Simulation summary

compound, case, method, remark, quadrupole coupling C_Q of ¹⁷O [MHz]
amorphous oxide of In and Ga in the atomic ratio 3:1, "O atom (bonded to 4 In; 3.15 Å from the defect) at interstitial H (charge -1; as a hydroxyl; nearest metals In at 2.5 Å, In at 2.5 Å, In at 2.8 Å, In at 3.0 Å and In at 3.3 Å)", HSE06 on r2SCAN geometries, "such values missed their lab check; a learned potential made the glass; it may ionize in a larger cell; metals trap two of the electrons, and in HSE06 such forms are almost never as stable as charge +1; includes a lasting rearrangement of the glass", -2.66
amorphous oxide of Ga and Zn in the atomic ratio 1:2, "O atom (bonded to 1 Ga and 3 Zn; 3.93 Å from the defect) at an O vacancy with one H 2.8 Å away (charge -1; as H on metal; the missing O was bonded to 3 Ga; the metals nearest to the vacant site are Ga at 1.5 Å, Ga at 1.6 Å, Ga at 2.5 Å, Zn at 3.3 Å and Zn at 3.7 Å)", LAK on r2SCAN geometries, "such values missed their lab check; a learned potential made the glass; metals trap two of the electrons, and in HSE06 such forms are almost never as stable as charge +1", -2.33